First-principles data

[r²SCAN] Hf at the coincidence interface of Cu(111) with Ta-terminated WC-type TaN(0001), one solute atom per 0.66 nm², matched at 4:3 surface cells, rotated by 30°, TaN strained by -0.6% and -0.6% (remark: not checked against measurements; an idealized interface, with no sites tried inside the TaN; the host has moments that may be an artifact; the conductor would break within itself first): surface segregation energy, substitutional solute in bulk Cu to the Cu fracture surface, negative if bound = -0.12 eV
[r²SCAN] Cr segregant at the Σ11 (113)[11̄0] STGB in fcc Cu, one segregated atom for every 0.85 nm² of boundary (remark: not checked against measurements): solute segregation energy at the fracture surface, lowest-energy site of both surfaces, relative to a substitutional site in bulk Cu (negative means attraction to the surface) = -0.15 eV
[r²SCAN] Pt segregant at the Ti-terminated Cu(111)/TiN(111) coincidence interface, solute coverage 1 atom per 0.66 nm², 4:3 coincidence cell, 30° rotation, TiN strained -2.4% and -2.4% (remark: not checked against measurements; an idealized interface, with no sites tried inside the TiN; the conductor would break within itself first): fracture-surface segregation energy of a solute from a substitutional site in bulk Cu to the TiN fracture surface, negative if bound = -0.49 eV